At the r2SCAN level, the 119Sn Mössbauer spectrum of CaMg4Sn5 (space group P4/mmm, no. 123) shows an average isomer shift relative to CaSnO3 or SnO2 of 2.47 mm/s.

At the r2SCAN level, LaGeSi (space group Imma, no. 74) shows a bandwidth of hyperbolic dispersion of 0.00 eV and a mean imaginary dielectric constant ε₂ due to interband transitions at wavelengths of 800 to 2500 nm of 40.

At the r2SCAN level, KNa3WO5 (space group C2/m, no. 12) shows a 3p-projected electron count per K site in the occupied bands of 6.0, a potassium 3p band centre (filled states only, valence band top at zero) of -11.87 eV, a 5d-projected electron count per W site in the occupied bands of 3.2, a tungsten 5d band centre (filled states only, valence band top at zero) of -3.77 eV, a 2p-projected electron count per O site in the occupied bands of 5.0 and an oxygen 2p band centre (filled states only, valence band top at zero) of -1.83 eV.

According to r2SCAN, Eu3MgTa2O9 (space group P-3m1, no. 164) has a Ta quadrupolar coupling magnitude of 173 MHz and a highest-frequency Ta NQR line of 37.1 MHz.

According to r2SCAN+rVV10, C13H8Br3NO (space group P-1, no. 2) has a hole mass mh at 12 degrees from [1−10] of 2.3 m_0, an effective hole mass along a direction 20° from the a axis of 6.7 m_0 and a hole effective mass at 9° from the normal to the ab plane of 22 m_0.

According to r2SCAN, Sc2PdZn16 (space group R3m, no. 160) has a λ at the reflectance dip of 520 nm and a reflectance at the dip minimum of 53 %.

At the r2SCAN level, MoFeP (space group Pnma, no. 62) shows a Fermi-level DOS projected onto Mo 4d orbitals (per eV per Mo atom) of 0.52, a Fermi-level DOS projected onto Fe 3d orbitals (per eV per Fe atom) of 0.50 and a Fermi-level DOS projected onto P 3p orbitals (per eV per P atom) of 0.034.

At the r2SCAN+rVV10 level, C12H16N2 (space group P21/c, no. 14) shows a 2p-projected electron count per C site in the occupied bands of 2.9, a carbon 2p band centre (filled states only, valence band top at zero) of -3.49 eV, a 1s-projected electron count per H site in the occupied bands of 0.8, a hydrogen 1s band centre (filled states only, valence band top at zero) of -4.61 eV, a 2p-projected electron count per N site in the occupied bands of 3.5 and a nitrogen 2p band centre (filled states only, valence band top at zero) of -2.20 eV.

According to r2SCAN, Mg8PtSi2 (space group C2/m, no. 12) has a ρλ figure of merit along the worst transport axis of 36.2 ×10⁻¹⁶ Ω m².

According to r2SCAN, HfTiFe2Ir2Ga2 (space group P-4m2, no. 115) has a cell volume per atom of 13.9 Å^3/atom.

According to r2SCAN+rVV10, La3Sb2As (space group Immm, no. 71) has a λ at the reflectance dip of 580 nm and a reflectance at the dip minimum of 34 %.

According to HSE06, BaSc2Bi2S (space group P4/mmm, no. 123) has a bandgap calculated with spin–orbit coupling (SOC) of 0.00 eV.